Crystal  Space group  Functional  Result
C₂₁H₁₆FN  P1̄  r2SCAN+rVV10  formation energy -0.05 eV/atom
TiIn₂  P4/mmm  DFT (r2SCAN)  computed band gap 0.00 eV